The (211) surface of SmPt3S4 in Pm-3n was studied in RPBE, where its DFT-RPBE adsorption energy E_ads of C equals 3.09 eV. Within r2SCAN, the P interstitial (P(i)) in Ti7SiN8 in Fm-3m (remark: with one N atom pushed out of its site) is found to have a ΔV on adding one P atom of 23.6 Å^3. TlBa16Cu15O24 in Cm was studied in r2SCANh, where its heat of formation equals -1.8 eV per atom. the (101) double perovskite Sr2CuTeO6 surface was studied in r2SCAN, where its valence band maximum below the vacuum level equals 5.2 eV. Rb3InAs2 in Ibam was studied in r2SCAN+rVV10, where its magnetic moment equals 0.0 μB/atom. Within r2SCAN (on a learned potential's structures, which DFT didn't relax again where its forces were small, with any size correction from that potential's own relaxations), Li5SbO5 in C2/m (remark: here with no correction for the supercell's size) is found to have a migration energy for vacancy-mediated O diffusion along the most favorable pathway of 0.66 eV. Within r2SCAN+U, Gd2Mo3O12 in C2/c is found to have an energy to create one oxygen vacancy on a crystal facet of 3.53 eV. A neutral Se vacancy in Rb2HgSe2 in Ibam was studied in r2SCAN+rVV10, where its change in net spin moment caused by a single vacancy equals 0.00 Bohr magnetons.